Computed values

Compound; Symmetry; System; Theory; Remark; Result; expt.
MoW2S3Se3; -; sheet; BLYP; doubtful; ionization potential 5.6 eV; -
(110)-oriented Si4 Ti1 Zr1 surface; C2/m; slab thickness = 10.5 Å; PBEsol; -; surface energy 2.1 J/m²; -
CoNi3Si8; Pm-3m; neutral Ni-on-Si antisite, 24-atom cell, from the pure elements; PBEsol; -; formation energy 0.5 eV; -
InScAlN3; Cm; -; PBEsol; -; volume 13 Å³ per atom; -
As1 Ge2 P1; -; 2D form; PBE0@PBE; -; electron affinity 3.3 eV; -
stishovite (SiO2); P42/mnm; (100) surface plane, slab thickness = 14.7 Å; BKS (force field); -; surface energy 3.0 J/m²; SiO2 (phase not stated): mean surface energy = 0.2577 J/m² (powder, filler surface in air, sum of dispersion and polar components, gravimetric wetting measurement)
(100)-oriented cristobalite-type AlPO4 surface; I-4; slab thickness = 5.1 Å; PBE; -; calculated smallest direct gap 5.650 eV; -
Cs2ZrPAs; Immm; (100) surface, 7.8 Å film; PBE; -; "mean distance to the nearest neighbour 2.942 Å; distance between the film's outermost nuclei 6.074 Å; shortest distance between two atoms 2.431 Å"; -
CdI2-type MgCl2; -; neutral lithium at an interstitial site, biaxially strained by +1% in the (0001) plane, supercell of 27 atoms, magnesium-rich; rVV10; -; formation energy 1.2 eV; -
MoPt2; Immm; (001) surface, 12.4 Å film; optB88-vdW; -; work function 5.7 eV; -
BeBr2; Ibam; -; HSE06@PBE; -; "calculated widest gap near the Fermi level 6.536 eV; calculated gap between filled and empty levels 6.536 eV"; -
As2 Te3; C2/m; 2D form, layer count 4; PBEsol+D3; doubtful; hole mass (harmonic mean over directions) 0.722 m_e; -